Computed values

1. Ta$_{6}$Rh$_{5}$Ir (space group Immm, No. 71): DFT-r2SCAN average QTAIM atomic volume of Ta 13.6 Å^3, average QTAIM atomic volume of Rh 17.3 Å^3, average QTAIM atomic volume of Ir 19.6 Å^3
2. CaNiCoF$_{6}$ (space group P4$_{2}$nm, No. 102): r2SCAN+U average QTAIM atomic volume of Ca 11.5 Å^3, average QTAIM atomic volume of Ni 9.1 Å^3, average QTAIM atomic volume of Co 9.5 Å^3, average QTAIM atomic volume of F 14.2 Å^3
3. EuAu$_{2}$In$_{4}$ (space group Pnma, No. 62): DFT-r2SCAN average QTAIM atomic volume of Eu 20.8 Å^3, average QTAIM atomic volume of Au 26.6 Å^3, average QTAIM atomic volume of In 22.4 Å^3
4. BaSr$_{4}$Au$_{2}$O$_{8}$ (space group I4/mmm, No. 139): DFT-r2SCAN average QTAIM atomic volume of Ba 21.5 Å^3, average QTAIM atomic volume of Sr 16.4 Å^3, average QTAIM atomic volume of Au 17.1 Å^3, average QTAIM atomic volume of O 14.1 Å^3
5. La5Ag4In (space group P4/mmm): DFT-r2SCAN average QTAIM atomic volume of La 25.3 Å^3, average QTAIM atomic volume of Ag 30.6 Å^3, average QTAIM atomic volume of In 35.2 Å^3
6. Pd$_{5}$ZnAl$_{2}$ (space group I4/mmm, No. 139): DFT-r2SCAN average QTAIM atomic volume of Pd 18.3 Å^3, average QTAIM atomic volume of Zn 12.1 Å^3, average QTAIM atomic volume of Al 5.5 Å^3
7. Eu2MgVO6 (space group C2/m): DFT-r2SCAN average QTAIM atomic volume of Eu 15.4 Å^3, average QTAIM atomic volume of Mg 4.3 Å^3, average QTAIM atomic volume of V 6.0 Å^3, average QTAIM atomic volume of O 12.1 Å^3
8. KGdCdTe$_{3}$ (space group Cmcm, No. 63): r2SCAN+rVV10 average QTAIM atomic volume of K 22.8 Å^3, average QTAIM atomic volume of Gd 18.9 Å^3, average QTAIM atomic volume of Cd 22.1 Å^3, average QTAIM atomic volume of Te 47.0 Å^3
9. IrPtSn$_{2}$ (space group Pmma, No. 51): DFT-r2SCAN average QTAIM atomic volume of Pt 22.2 Å^3, average QTAIM atomic volume of Ir 21.7 Å^3, average QTAIM atomic volume of Sn 17.8 Å^3
10. Cs$_{4}$ZrO$_{4}$ (space group P2$_{1}$/c, No. 14): r2SCAN+rVV10 average QTAIM atomic volume of Cs 35.0 Å^3, average QTAIM atomic volume of Zr 13.3 Å^3, average QTAIM atomic volume of O 19.3 Å^3
11. MgMnPa2O8 (space group C2): DFT-r2SCAN average QTAIM atomic volume of Mg 4.7 Å^3, average QTAIM atomic volume of Mn 7.1 Å^3, average QTAIM atomic volume of Pa 14.8 Å^3, average QTAIM atomic volume of O 12.3 Å^3
12. Y4Fe4Co12B3C (space group P-6m2): DFT-r2SCAN average QTAIM atomic volume of Y 14.1 Å^3, average QTAIM atomic volume of Fe 13.2 Å^3, average QTAIM atomic volume of Co 13.0 Å^3, average QTAIM atomic volume of B 8.6 Å^3, average QTAIM atomic volume of C 9.1 Å^3
13. ScNiGe$_{2}$ (space group Immm, No. 71): DFT-r2SCAN average QTAIM atomic volume of Sc 11.6 Å^3, average QTAIM atomic volume of Ni 14.5 Å^3, average QTAIM atomic volume of Ge 19.2 Å^3
14. Pd$_{6}$AuAl$_{2}$ (space group Fmmm, No. 69): DFT-r2SCAN average QTAIM atomic volume of Pd 17.4 Å^3, average QTAIM atomic volume of Au 17.5 Å^3, average QTAIM atomic volume of Al 6.1 Å^3
15. Ti$_{4}$SnSe$_{8}$ (space group R$\bar{3}$m, No. 166): DFT-r2SCAN average QTAIM atomic volume of Ti 10.0 Å^3, average QTAIM atomic volume of Sn 22.6 Å^3, average QTAIM atomic volume of Se 31.7 Å^3
16. GeSe (space group R$\bar{3}$m, No. 166): r2SCAN+rVV10 average QTAIM atomic volume of Ge 17.4 Å^3, average QTAIM atomic volume of Se 30.1 Å^3
17. LaYGaSn (space group Amm2, No. 38): DFT-r2SCAN average QTAIM atomic volume of La 25.7 Å^3, average QTAIM atomic volume of Y 19.7 Å^3, average QTAIM atomic volume of Ga 29.8 Å^3, average QTAIM atomic volume of Sn 37.1 Å^3
18. C$_{12}$H$_{13}$N$_{2}$O$_{8}$V (space group P$\bar{1}$, No. 2): r2SCAN+rVV10 average QTAIM atomic volume of N 12.7 Å^3, average QTAIM atomic volume of H 4.1 Å^3, average QTAIM atomic volume of V 7.5 Å^3, average QTAIM atomic volume of C 9.4 Å^3, average QTAIM atomic volume of O 17.6 Å^3
19. Sr$_{2}$CoScPO$_{3}$ (space group P4/nmm, No. 129): DFT-r2SCAN average QTAIM atomic volume of Sr 17.0 Å^3, average QTAIM atomic volume of Co 12.8 Å^3, average QTAIM atomic volume of Sc 8.5 Å^3, average QTAIM atomic volume of P 22.3 Å^3, average QTAIM atomic volume of O 15.1 Å^3
20. LaRu$_{2}$RhB$_{2}$ (space group Cmmm, No. 65): DFT-r2SCAN average QTAIM atomic volume of La 18.3 Å^3, average QTAIM atomic volume of Ru 15.5 Å^3, average QTAIM atomic volume of Rh 15.8 Å^3, average QTAIM atomic volume of B 8.1 Å^3
21. Zr$_{2}$AlSi$_{2}$ (space group C2/c, No. 15): DFT-r2SCAN average QTAIM atomic volume of Zr 15.1 Å^3, average QTAIM atomic volume of Al 11.0 Å^3, average QTAIM atomic volume of Si 21.9 Å^3
22. Cs$_{2}$AlP$_{3}$O$_{10}$ (space group P2$_{1}$/c, No. 14): DFT-r2SCAN average QTAIM atomic volume of Cs 37.5 Å^3, average QTAIM atomic volume of Al 3.2 Å^3, average QTAIM atomic volume of P 2.8 Å^3, average QTAIM atomic volume of O 16.5 Å^3
23. Na$_{6}$Cd$_{7}$S$_{10}$ (space group Cm, No. 8): DFT-r2SCAN average QTAIM atomic volume of Na 9.8 Å^3, average QTAIM atomic volume of Cd 20.6 Å^3, average QTAIM atomic volume of S 33.9 Å^3
24. La3RuSi3 (space group C2/m): DFT-r2SCAN average QTAIM atomic volume of La 24.6 Å^3, average QTAIM atomic volume of Ru 21.8 Å^3, average QTAIM atomic volume of Si 23.6 Å^3